Computed values

At the PBEsol + Landauer transport level, cobalt at the Σ13 (320) symmetric tilt boundary about the [001] axis in fcc copper (substituting for Cu, 4.34 solute atoms per nm²) (remark: the same calculation in r2SCAN missed its lab check on pure metals' clean boundaries; the solute hardly binds there; the solute's site lies off the boundary plane; the functionals differ widely on the added resistance; what a magnetic solute adds depends strongly on the functional; may not be converged) shows a change in specific resistance relative to the clean grain boundary of 0.354 fΩ m², a Sharvin-corrected specific resistance of 0.469 fΩ m², a mean electron reflection probability of 35.4 % and a specific Landauer conductance (per unit area) of 0.7536 ×10¹⁵ S/m².
At the PBEsol + Landauer transport level, H at the (10-12)[1-210] symmetric tilt grain boundary in hcp Ru (interstitial, 5.84 solute atoms per nm²) (remark: the same calculation in r2SCAN missed its lab check on pure metals' clean boundaries) shows a change in specific resistance relative to the clean grain boundary of 0.001 fΩ m², a Sharvin-corrected specific resistance of 0.544 fΩ m², a mean electron reflection probability of 48.5 % and a specific Landauer conductance (per unit area) of 0.8920 ×10¹⁵ S/m².